hcp Hf(11$\bar{2}$1) slab (space group P6$_{3}$/mmc, no. 194); r²SCAN; surface energy γ: 2.1 J/m²
trigonal ordered Ge$_{0.25}$Si$_{0.75}$O$_{2}$ (space group P3$_{2}$21, no. 154); HSE; calculated minimum vertical gap between the valence and conduction bands: 6.99 eV; mass density: 2.97 g/cc; ΔE vs. competing phases: 16 meV/atom
chalcopyrite BeSnP$_{2}$, temperature: 300, grain: 20, mass of: Be, mass: 24.3; Boltzmann equation in r²SCAN, with Be's mass set to 24.3; mean phonon thermal conductivity κ$_{ph}$ for 20 nm grains at room temperature from the Boltzmann transport equation with r2SCAN force constants and an altered mass for one atomic species: 3.99 W m⁻¹ K⁻¹
cubic Hf2 Ir1 Mo1 (space group Fm$\bar{3}$m, no. 225); r²SCAN; bulk modulus K: 201 GPa
cubic Ac1 Mn1 O3 (space group Pm$\bar{3}$m, no. 221); r²SCAN; elastic shear modulus: 98 GPa; Young's modulus: 249 GPa
YCrTeO6 (space group P-31c); r²SCAN+U; mass density: 5.48 g/cc; ΔE vs. competing phases: -15 meV/atom
hexagonal Ni2 Sc3 Zn3 (space group P$\bar{6}$2m, no. 189); r²SCAN; average volume per atom: 16 Å3/atom
double perovskite LiLa$_{2}$TaO$_{6}$; HSE; average volume per atom: 13 Å3/atom
CaHgCd2Se4 (space group I-42m), temperature: 300, mass of: Ca, mass: 24.3; Boltzmann equation in r²SCAN+rVV10, with Ca's mass set to 24.3; off-diagonal share of the phonon thermal conductivity at room temperature from r2SCAN Boltzmann transport with one atomic species assigned a different mass: 18.96 %; four-phonon scattering fraction for heat-carrying modes at room temperature from the Boltzmann transport equation with r2SCAN and an altered atomic mass for one element: 36.4 %; phonon MFP at 50% κ$_{L}$ accumulation at room temperature from the r2SCAN BTE with the atomic mass of one element modified: 5.0 nm; κ$_{L}$ along a at room temperature (BTE, r2SCAN, one element's mass modified): 0.65 W m⁻¹ K⁻¹; κ$_{L}$ along b at room temperature (r2SCAN, phonon BTE, modified mass for one element): 0.65 W m⁻¹ K⁻¹; c-axis lattice thermal conductivity at room temperature from the Boltzmann transport equation in r2SCAN with the atomic mass of one element altered: 0.54 W m⁻¹ K⁻¹
Hf2Mn (space group Fd-3m); r²SCAN+DMFT at 600 K with a fixed double counting; daylight transmittance of a 10 nm film of the metal from dynamical mean-field theory: 20 %; paramagnetic gap from the DMFT optics calculation: 0.0 eV; optical spectral weight ratio SW_DMFT/SW_band (0.5 eV cutoff): 103 %; DMFT-calculated linear absorption coefficient for 5000 nm light: 20.3 per μm; R(5000 nm) from DMFT: 78 %; DMFT solar absorptance of a flat surface: 39.1 %
Ag2MgGeSe4 (space group I-4); derived from AMSET without the carriers' screening of phonons (r²SCAN's bands fitted to HSE06's, with spin-orbit coupling), and from the phonons' Boltzmann equation (r²SCAN+rVV10); ZT_max (p-type, T = 300 K, calculated κ$_{ph}$): 0.233
orthorhombic Mn1 Pd2 (space group Pnma, no. 62), double counting: fixed, kelvin: 600, wavelength: 300; r²SCAN+DMFT at 600 K with a fixed double counting, paramagnetic, from the conductivity under 0.5 eV; plasma energy ħω_p from σ$_{1}$(ω) below 0.5 eV in dynamical mean-field theory: 4.23 eV